{"compound": "sinoite (disilicon dinitride oxide)", "system": "Asᵢ, using elemental reference phases for the atomic chemical potentials", "method": "rev-vdW-DF2 with HSE06 band edges", "remark": "a lower state may be missing; not checked against measurements", "formation energy (EF = Eg/2) [eV]": 4.96, "favored charge state for the Fermi level at the gap center [e]": 1}
{"compound": "4H-carborundum", "system": "As_{C}, Wyckoff 2b, 4 × Si at ⟨d⟩ = 1.88 Å, all Δμ = 0 relative to the elements", "method": "r²SCAN with HSE06 band edges", "remark": "not converged with the cell's size; not checked against measurements", "formation energy (EF = Eg/2) [eV]": 3.17, "favored charge state for the Fermi level at the gap center [e]": 1}
{"compound": "2H-tungsten(IV) selenide", "space_group": "P6₃/mmc, no. 194", "system": "C_{Se}, using elemental reference phases for the atomic chemical potentials", "method": "rev-vdW-DF2 with HSE06 band edges", "remark": "not checked against measurements", "formation energy (EF = Eg/2) [eV]": 3.04, "favored charge state for the Fermi level at the gap center [e]": 0.00}
{"compound": "GeSi₃", "space_group": "No. 115", "system": "gadolinium dopant on a germanium site, ordered compound, μi set to the pure elements", "method": "rev-vdW-DF2 with HSE06 band edges", "remark": "not converged with the cell's size; the guest's 4f shell is frozen; not checked against measurements", "formation energy (EF = Eg/2) [eV]": 2.16, "favored charge state for the Fermi level at the gap center [e]": -1}
{"compound": "α-quartz GeO2", "space_group": "P3121", "system": "interstitial Si, with the pure elements as reservoirs", "method": "rev-vdW-DF2 with HSE06 band edges", "remark": "a lower state may be missing; the guest may have taken a host atom's site; not checked against measurements", "formation energy (EF = Eg/2) [eV]": -2.25, "favored charge state for the Fermi level at the gap center [e]": 2}
{"compound": "ordered In₀.₁₂₅Al₀.₈₇₅N", "space_group": "Cm, no. 8", "system": "As_{Al}, ordered alloy, Wyckoff position 2a, coordinated by 4 N at an average distance of 1.91 Å, chemical potentials referenced to the elemental phases", "method": "HSE06", "remark": "not checked against measurements", "formation energy (EF = Eg/2) [eV]": 4.95, "favored charge state for the Fermi level at the gap center [e]": 2, "formation energy at the VBM for charge state +2 [eV]": 0.40, "formation energy at the VBM for charge state 0 [eV]": 6.05, "formation energy at the VBM for charge state -1 [eV]": 10.24, "formation energy at the VBM for charge state -2 [eV]": 14.46}
{"compound": "tetragonal lead(II) titanate", "system": "W_{Pb}, using elemental reference phases for the atomic chemical potentials", "method": "rev-vdW-DF2 with HSE06 band edges", "remark": "not checked against measurements", "formation energy (EF = Eg/2) [eV]": 0.71, "favored charge state for the Fermi level at the gap center [e]": 3}
{"compound": "CuAu-ordered Ga₀.₅Al₀.₅As", "system": "P_{Ga}, ordered alloy, chemical potentials referenced to the elemental phases", "method": "HSE06", "remark": "not checked against measurements", "formation energy (EF = Eg/2) [eV]": 2.75, "favored charge state for the Fermi level at the gap center [e]": 1, "formation energy at the VBM for charge state +2 [eV]": 1.05, "formation energy at the VBM for charge state +1 [eV]": 1.83, "formation energy at the VBM for charge state 0 [eV]": 2.89, "formation energy at the VBM for charge state -1 [eV]": 4.61}
{"compound": "GeAsSe", "space_group": "Pnna, no. 52", "system": "Sb_{Se}, using elemental reference phases for the atomic chemical potentials", "method": "r²SCAN+rVV10 with HSE06 band edges", "remark": "not checked against measurements", "formation energy (EF = Eg/2) [eV]": 1.58, "favored charge state for the Fermi level at the gap center [e]": 0.00}
{"compound": "ordered InAs₀.₂₅P₀.₇₅", "space_group": "P4̄3m, no. 215", "system": "Sn_{P}, ordered alloy, chemical potentials referenced to the elemental phases", "method": "HSE06", "remark": "not checked against measurements", "formation energy (EF = Eg/2) [eV]": 2.05, "favored charge state for the Fermi level at the gap center [e]": -1, "formation energy at the VBM for charge state +1 [eV]": 1.96, "formation energy at the VBM for charge state 0 [eV]": 2.15, "formation energy at the VBM for charge state -1 [eV]": 2.62}
{"compound": "ceria (ceric oxide)", "system": "P_{O}, using elemental reference phases for the atomic chemical potentials", "method": "r²SCAN with HSE06 band edges", "remark": "an unsure finite-size correction; not checked against measurements", "formation energy (EF = Eg/2) [eV]": 0.48, "favored charge state for the Fermi level at the gap center [e]": 7}
{"compound": "Ge (germanium)", "system": "Mnᵢ, using elemental reference phases for the atomic chemical potentials", "method": "r²SCAN with HSE06 band edges", "remark": "an unsure finite-size correction; a lower state may be missing; not checked against measurements", "formation energy (EF = Eg/2) [eV]": 2.03, "favored charge state for the Fermi level at the gap center [e]": 1}
{"compound": "alpha-trisilicon tetranitride", "space_group": "P31c, no. 159", "system": "Sn_{Si}, at the 6c position, 4 × N at ⟨d⟩ = 1.74 Å, Δμ = 0 for every species exchanged, relative to its elemental phase", "method": "rev-vdW-DF2 with HSE06 band edges", "remark": "not converged with the cell's size; not checked against measurements", "formation energy (EF = Eg/2) [eV]": 4.39, "favored charge state for the Fermi level at the gap center [e]": 0.00}
{"compound": "GaAs (gallium monoarsenide)", "system": "Cd_{Ga}, using elemental reference phases for the atomic chemical potentials", "method": "HSE06", "remark": "not checked against measurements", "formation energy (EF = Eg/2) [eV]": 1.02, "favored charge state for the Fermi level at the gap center [e]": -1, "formation energy at the VBM for charge state 0 [eV]": 1.48, "formation energy at the VBM for charge state -1 [eV]": 1.70}
{"compound": "alpha-tin(II) oxide", "system": "Ta_{Sn}, using elemental reference phases for the atomic chemical potentials", "method": "r²SCAN+rVV10 with HSE06 band edges", "remark": "an unsure finite-size correction; not checked against measurements", "formation energy (EF = Eg/2) [eV]": -0.26, "favored charge state for the Fermi level at the gap center [e]": 2}
{"compound": "cubic cadmium monosulfide", "space_group": "F4̄3m, no. 216", "system": "Nᵢ, using elemental reference phases for the atomic chemical potentials", "method": "r²SCAN with HSE06 band edges", "remark": "a lower state may be missing; not checked against measurements", "formation energy (EF = Eg/2) [eV]": 3.23, "favored charge state for the Fermi level at the gap center [e]": 1}
{"compound": "cubic boron monoarsenide", "space_group": "F4̄3m, no. 216", "system": "F_{As}, using elemental reference phases for the atomic chemical potentials", "method": "HSE06", "remark": "not checked against measurements", "formation energy (EF = Eg/2) [eV]": 1.89, "favored charge state for the Fermi level at the gap center [e]": 0.00, "formation energy at the VBM for charge state +1 [eV]": 1.27, "formation energy at the VBM for charge state 0 [eV]": 1.89, "formation energy at the VBM for charge state -1 [eV]": 3.11}
{"compound": "monoclinic diarsenic triselenide", "space_group": "P2₁/c, no. 14", "system": "Ruᵢ, using elemental reference phases for the atomic chemical potentials", "method": "HSE06", "remark": "a lower state may be missing; a hybrid suits this metal reservoir poorly; not checked against measurements", "formation energy (EF = Eg/2) [eV]": 0.77, "favored charge state for the Fermi level at the gap center [e]": 1, "formation energy at the VBM for charge state +2 [eV]": -1.21, "formation energy at the VBM for charge state +1 [eV]": -0.26, "formation energy at the VBM for charge state 0 [eV]": 0.80, "formation energy at the VBM for charge state -2 [eV]": 3.66}
{"compound": "HfSiO₄ (hafnium(IV) silicate)", "space_group": "I4₁/amd, no. 141", "system": "Bᵢ, using elemental reference phases for the atomic chemical potentials", "method": "rev-vdW-DF2 with HSE06 band edges", "remark": "a lower state may be missing; an unsure finite-size correction; not checked against measurements", "formation energy (EF = Eg/2) [eV]": 2.92, "favored charge state for the Fermi level at the gap center [e]": 3}
{"compound": "wurtzite AlN", "space_group": "P63mc", "system": "As on Al's site, with the pure elements as reservoirs", "method": "HSE06", "remark": "not checked against measurements", "formation energy (EF = Eg/2) [eV]": 5.63, "favored charge state for the Fermi level at the gap center [e]": 2, "formation energy at the VBM for charge state +2 [eV]": 0.04, "formation energy at the VBM for charge state 0 [eV]": 6.56, "formation energy at the VBM for charge state -2 [eV]": 15.67, "formation energy at the VBM for charge state -4 [eV]": 26.75}
{"compound": "Dy2O3", "space_group": "Ia-3", "system": "La on Dy's site, on the 8a site with 6 O neighbours at a mean 2.28 Å, with the pure elements as reservoirs", "method": "r²SCAN with HSE06 band edges", "remark": "the guest's 4f shell is frozen; not checked against measurements", "formation energy (EF = Eg/2) [eV]": 0.64, "favored charge state for the Fermi level at the gap center [e]": 0.00}
{"compound": "rhombohedral diantimony tritelluride", "space_group": "R3̄m, no. 166", "system": "Ruᵢ, using elemental reference phases for the atomic chemical potentials", "method": "rev-vdW-DF2 with HSE06 band edges", "remark": "an unsure finite-size correction; a lower state may be missing; not checked against measurements", "formation energy (EF = Eg/2) [eV]": 1.50, "favored charge state for the Fermi level at the gap center [e]": -2}
{"compound": "tetragonal zirconium(IV) oxide", "system": "Bᵢ, using elemental reference phases for the atomic chemical potentials", "method": "HSE06", "remark": "a lower state may be missing; not checked against measurements", "formation energy (EF = Eg/2) [eV]": -1.82, "favored charge state for the Fermi level at the gap center [e]": 3, "formation energy at the VBM for charge state +3 [eV]": -10.42, "formation energy at the VBM for charge state -1 [eV]": 9.30}
{"compound": "CaF2", "space_group": "Fm-3m", "system": "Cl on F's site, with the pure elements as reservoirs", "method": "rev-vdW-DF2 with HSE06 band edges", "remark": "not checked against measurements", "formation energy (EF = Eg/2) [eV]": 3.49, "favored charge state for the Fermi level at the gap center [e]": 0.00}
{"compound": "yttrium aluminum garnet (Y₃Al₅O₁₂)", "system": "Zn_{Y}, using elemental reference phases for the atomic chemical potentials", "method": "HSE06", "remark": "a lower state may be missing; a hybrid suits this metal reservoir poorly; not checked against measurements", "formation energy (EF = Eg/2) [eV]": 7.01, "favored charge state for the Fermi level at the gap center [e]": -1, "formation energy at the VBM for charge state +2 [eV]": 7.86, "formation energy at the VBM for charge state +1 [eV]": 8.30, "formation energy at the VBM for charge state 0 [eV]": 9.03, "formation energy at the VBM for charge state -1 [eV]": 10.16}
{"compound": "m-hafnium(IV) oxide", "system": "Pb_{Hf}, using elemental reference phases for the atomic chemical potentials", "method": "rev-vdW-DF2 with HSE06 band edges", "remark": "not checked against measurements", "formation energy (EF = Eg/2) [eV]": 8.69, "favored charge state for the Fermi level at the gap center [e]": 0.00}
{"compound": "Si₂CN₄ (silicon carbodiimide nitride)", "space_group": "Aea2, no. 41", "system": "In_{Si}, using elemental reference phases for the atomic chemical potentials", "method": "HSE06", "remark": "not checked against measurements", "formation energy (EF = Eg/2) [eV]": 3.71, "favored charge state for the Fermi level at the gap center [e]": -1, "formation energy at the VBM for charge state 0 [eV]": 5.94, "formation energy at the VBM for charge state -1 [eV]": 6.61, "formation energy at the VBM for charge state -3 [eV]": 17.20}
{"compound": "α-aluminium trifluoride", "system": "Ru_{Al}, using elemental reference phases for the atomic chemical potentials", "method": "r²SCAN with HSE06 band edges", "remark": "not checked against measurements", "formation energy (EF = Eg/2) [eV]": 8.68, "favored charge state for the Fermi level at the gap center [e]": 0.00}
{"compound": "AlAs (aluminium arsenide)", "system": "Oᵢ, using elemental reference phases for the atomic chemical potentials", "method": "rev-vdW-DF2 with HSE06 band edges", "remark": "a lower state may be missing; not checked against measurements", "formation energy (EF = Eg/2) [eV]": -1.78, "favored charge state for the Fermi level at the gap center [e]": -2}
{"compound": "ordered Ga₀.₁₂₅Al₀.₈₇₅N", "space_group": "Cm, no. 8", "system": "Mo_{Al}, ordered alloy, 4b site with 4 N nearest neighbors at an average distance of 1.89 Å, chemical potentials set to those of the pure elements", "method": "HSE06", "remark": "a hybrid suits this metal reservoir poorly; not checked against measurements", "formation energy (EF = Eg/2) [eV]": 4.46, "favored charge state for the Fermi level at the gap center [e]": 1, "formation energy at the VBM for charge state +3 [eV]": -0.71, "formation energy at the VBM for charge state +2 [eV]": 0.26, "formation energy at the VBM for charge state +1 [eV]": 1.84, "formation energy at the VBM for charge state 0 [eV]": 5.53}
{"compound": "rhombohedral dibismuth tritelluride", "space_group": "R3̄m, no. 166", "system": "B_{Te}, 6c site, nearest neighbors 3 Bi + 2 Te, mean bond length 3.36 Å, elemental reservoirs with Δμ = 0", "method": "rev-vdW-DF2 with HSE06 band edges", "remark": "not checked against measurements", "formation energy (EF = Eg/2) [eV]": 3.93, "favored charge state for the Fermi level at the gap center [e]": -1}
{"compound": "rutile magnesium difluoride", "system": "Cl_{F}, using elemental reference phases for the atomic chemical potentials", "method": "r²SCAN with HSE06 band edges", "remark": "not checked against measurements", "formation energy (EF = Eg/2) [eV]": 3.86, "favored charge state for the Fermi level at the gap center [e]": 0.00}